First-principles data

[optB88-vdW//r2SCAN+rVV10] amorphous SiO2 with 4.1 OH per nm², reaction C2H3O2* + H2O → AcOH + OH* at a full inhibitor layer of acetic acid (bound by AcOH + OH* → C2H3O2* + H2O; 3.4 per nm²), 1.45 nm² cell (remark: r2SCAN+rVV10 missed its lab check on layers' densities and losses; one patch of a glass that a learned potential made; the saddle covers only part of the step; the slab has a lower form): activation barrier (from the adsorbed state) = 0.59 eV, transition-state energy (relative to the separated reactants) = -0.02 eV
[HSE06-D3(BJ)//r2SCAN+rVV10] otherwise H-covered Si(001) with a (2×1) reconstruction, reaction SnH3* → SnH* + H2(g) (elimination from an adsorbed fragment; the group's H leaves with one of its own H atoms) at the two atoms of one dimer (Si-SnH3 and Si-H), lateral cell area of 2.36 nm² (remark: not checked against measurements; a higher saddle may lie on the way; a lower path may exist; the surface rearranged as it relaxed): activation barrier = 1.42 eV, reverse barrier (from the adsorbed products) = 0.82 eV